We ran DFT-PBE on Ta₃NbO₁₀ (space group Pm, #6) and found that its arithmetic mean of the Voigt and Reuss shear moduli is 22.67 GPa, its E_Hill is 49.60 GPa and its mixing energy relative to Ta₂O₅ and Nb₂O₅ in the Pbam structure is 0.768 meV atom⁻¹. We ran PET-OMat-S (machine-learned potential) on SnGe₂Si₃N₈ (space group Pm, #6) and found that its arithmetic mean of the Voigt and Reuss shear moduli is 61.08 GPa and its E_Hill is 163.0 GPa. We ran DFT (LDA) on cubic diamond (C) and found that its arithmetic mean of the Voigt and Reuss shear moduli is 536.1 GPa, its E_Hill is 1162 GPa, its second-order elastic constant C11 is 1093 GPa, its second-order elastic constant C12 is 151.8 GPa, its second-order elastic constant C44 is 584.9 GPa and its Poisson's ratio from the Hill-averaged bulk and shear moduli is 0.084. When it is measured, the shear modulus is 534.3 GPa (diamond, Brillouin scattering), the Young's modulus is 1000 GPa (diamond, type IIa), the C11 is 1076 GPa (diamond, 300 K), the C12 is 125 GPa (diamond, single crystal, 298 K, adiabatic), the C44 is 576 GPa (cubic, single crystal) and the Poisson's ratio is 0.07 (diamond, indenter). When InGa5P3As3 (space group Cm) is calculated with PET-OMAD-S (machine-learned potential), the arithmetic mean of the Voigt and Reuss shear moduli is 36.79 GPa, the E_Hill is 93.54 GPa, the maximum phonon frequency at Γ (simulation cell) is 346.0 1/cm, the mixing energy relative to In₂PAs and Ga₂PAs in the Cm structure is 12.48 meV atom⁻¹, the Poisson's ratio from the Hill-averaged bulk and shear moduli is 0.271 and the HV (empirical estimate) is 5.556 GPa. When Mg₄Zn₃HgSe₂Te₆ (space group Cm, #8) is calculated with MACE-MPA-0 (machine-learned potential), the arithmetic mean of the Voigt and Reuss shear moduli is 15.53 GPa, the E_Hill is 41.19 GPa, the maximum phonon frequency at Γ (simulation cell) is 252.4 1/cm, the mixing energy relative to Mg₂Hg₂SeTe₃ and Mg₂Zn₂SeTe₃ in the Pmm2 structure is 2.118 meV atom⁻¹, the Poisson's ratio from the Hill-averaged bulk and shear moduli is 0.326 and the polycrystalline longitudinal sound velocity is 3.578 km/s. When Ge₃Si₃N₈ (space group P31c, #159) is calculated with PET-OMat-S (machine-learned potential), the arithmetic mean of the Voigt and Reuss shear moduli is 111.0 GPa, the E_Hill is 278.8 GPa, the second-order elastic constant C11 is 334.9 GPa, the second-order elastic constant C12 is 122.6 GPa, the second-order elastic constant C13 is 105.5 GPa and the second-order elastic constant C33 is 377.6 GPa. When MgCuPI (space group Pmm2, #25) is calculated with DFT-PBE, the arithmetic mean of the Voigt and Reuss shear moduli is 7.31 GPa, the E_Hill is 20.58 GPa and the Poisson's ratio from the Hill-averaged bulk and shear moduli is 0.408. When Fe₂PtNi (space group P4/mmm, #123) is calculated with EAM (force field), the arithmetic mean of the Voigt and Reuss shear moduli is 41.85 GPa, the E_Hill is 116.2 GPa, the second-order elastic constant C11 is 184.0 GPa, the second-order elastic constant C12 is 168.6 GPa, the second-order elastic constant C13 is 161.1 GPa and the second-order elastic constant C33 is 212.9 GPa. We ran MACE-MPA-0 (machine-learned potential) on HfTiGe₂Si₂ (space group C2, #5) and found that its arithmetic mean of the Voigt and Reuss shear moduli is 87.81 GPa, its E_Hill is 217.9 GPa, its Poisson's ratio from the Hill-averaged bulk and shear moduli is 0.241, its polycrystalline longitudinal sound velocity is 5.894 km/s, its polycrystalline transverse sound velocity is 3.445 km/s and its ΘD (elastic) is 451.4 K. We ran PET-MAD-S 1.6 (machine-learned potential) on BeSnAs₂ (space group R3m, #160) and found that its arithmetic mean of the Voigt and Reuss shear moduli is 40.25 GPa, its E_Hill is 99.31 GPa, its second-order elastic constant C11 is 123.0 GPa, its second-order elastic constant C12 is 33.39 GPa, its second-order elastic constant C13 is 28.83 GPa and its second-order elastic constant C33 is 131.4 GPa. We ran SevenNet-l3i5 (machine-learned potential) on BaSrCuO3 (space group Pmmn) and found that its arithmetic mean of the Voigt and Reuss shear moduli is 45.13 GPa and its E_Hill is 115.4 GPa. We ran DFT-PBEsol on HgGa₂Te₄ (space group I-42m, #121) and found that its arithmetic mean of the Voigt and Reuss shear moduli is 16.35 GPa, its E_Hill is 42.12 GPa, its second-order elastic constant C11 is 52.62 GPa, its second-order elastic constant C12 is 36.44 GPa, its second-order elastic constant C13 is 21.87 GPa and its second-order elastic constant C33 is 40.99 GPa. When SnSiC₂ (space group P-4m2, #115) is calculated with DFT (LDA), the arithmetic mean of the Voigt and Reuss shear moduli is 126.3 GPa, the E_Hill is 307.8 GPa, the maximum phonon frequency at Γ (simulation cell) is 726.6 1/cm, the mixing energy relative to SiC and SnC in the F-43m structure is 96.81 meV atom⁻¹, the Poisson's ratio from the Hill-averaged bulk and shear moduli is 0.218 and the polycrystalline longitudinal sound velocity is 7.917 km/s. We ran EAM (force field) on TiCuAl₄ (space group Amm2, #38) and found that its arithmetic mean of the Voigt and Reuss shear moduli is 33.49 GPa and its E_Hill is 87.95 GPa. When Co₂IrAl₃ (space group P-3m1, #164) is calculated with MACE-MPA-0 (machine-learned potential), the arithmetic mean of the Voigt and Reuss shear moduli is 106.7 GPa, the E_Hill is 272.7 GPa, the maximum phonon frequency at Γ (simulation cell) is 348.0 1/cm, the mixing energy relative to CoAl and IrAl in the Pm-3m structure is 6.911 meV atom⁻¹, the Poisson's ratio from the Hill-averaged bulk and shear moduli is 0.278 and the polycrystalline longitudinal sound velocity is 6.315 km/s. When Li₂Ga₂TaVS₈ (space group C2/m, #12) is calculated with MACE-MPA-0 (machine-learned potential), the arithmetic mean of the Voigt and Reuss shear moduli is 18.55 GPa, the E_Hill is 50.23 GPa and the maximum phonon frequency at Γ (simulation cell) is 388.8 1/cm. When Co₂PtNi (space group Pmmm, #47) is calculated with SevenNet-0 (machine-learned potential), the arithmetic mean of the Voigt and Reuss shear moduli is 77.85 GPa, the E_Hill is 211.4 GPa and the Poisson's ratio from the Hill-averaged bulk and shear moduli is 0.357. When Fe₂CoNi (space group Pmmm, #47) is calculated with EAM (force field), the arithmetic mean of the Voigt and Reuss shear moduli is 46.17 GPa, the E_Hill is 124.8 GPa, the Poisson's ratio from the Hill-averaged bulk and shear moduli is 0.352, the polycrystalline longitudinal sound velocity is 4.910 km/s, the polycrystalline transverse sound velocity is 2.348 km/s and the ΘD (elastic) is 349.6 K. When SrCa₄La₃ (space group Im-3m, #229) is calculated with PET-OMAD-S (machine-learned potential), the arithmetic mean of the Voigt and Reuss shear moduli is 13.31 GPa, the E_Hill is 33.23 GPa, the maximum phonon frequency at Γ (simulation cell) is 158.8 1/cm and the mixing energy relative to SrCa and CaLa in the Pm-3m structure is 33.55 meV atom⁻¹. We ran PET-OMat-S (machine-learned potential) on NiAl₅ (space group P2/m, #10) and found that its arithmetic mean of the Voigt and Reuss shear moduli is 34.56 GPa, its E_Hill is 92.79 GPa, its Poisson's ratio from the Hill-averaged bulk and shear moduli is 0.343, its polycrystalline longitudinal sound velocity is 6.336 km/s, its polycrystalline transverse sound velocity is 3.100 km/s and its ΘD (elastic) is 421.3 K. We ran SevenNet-0 (machine-learned potential) on Hf₄CN₃ (space group C2/m, #12) and found that its arithmetic mean of the Voigt and Reuss shear moduli is 108.9 GPa, its E_Hill is 286.0 GPa, its Poisson's ratio from the Hill-averaged bulk and shear moduli is 0.313, its polycrystalline longitudinal sound velocity is 5.460 km/s, its polycrystalline transverse sound velocity is 2.850 km/s and its ΘD (elastic) is 415.9 K. When Ag₃Au₅Zn₈ (space group Pm-3m, #221) is calculated with MACE-MPA-0 (machine-learned potential), the arithmetic mean of the Voigt and Reuss shear moduli is 17.26 GPa, the E_Hill is 49.11 GPa, the second-order elastic constant C11 is 109.6 GPa, the second-order elastic constant C12 is 103.6 GPa, the second-order elastic constant C44 is 44.26 GPa and the maximum phonon frequency at Γ (simulation cell) is 158.0 1/cm. We ran PET-OMat-S (machine-learned potential) on Ta₃Nb₃P₄N₂ (space group P1, #1) and found that its arithmetic mean of the Voigt and Reuss shear moduli is 108.9 GPa, its E_Hill is 280.1 GPa, its maximum phonon frequency at Γ (simulation cell) is 464.4 1/cm, its mixing energy relative to TaNbP₂ and TaNbN₂ in the C2 structure is 267.6 meV atom⁻¹, its Poisson's ratio from the Hill-averaged bulk and shear moduli is 0.286 and its polycrystalline longitudinal sound velocity is 6.248 km/s. We ran Stillinger-Weber (force field) on Hg₂Zn₃TeS₂Se₂ (space group Pm, #6) and found that its arithmetic mean of the Voigt and Reuss shear moduli is 23.40 GPa, its E_Hill is 62.75 GPa, its maximum phonon frequency at Γ (simulation cell) is 421.8 1/cm and its mixing energy relative to Hg₂Zn₃S₃Se₂ and Hg₂Zn₃Te₃Se₂ in the R3m structure is 15.09 meV atom⁻¹.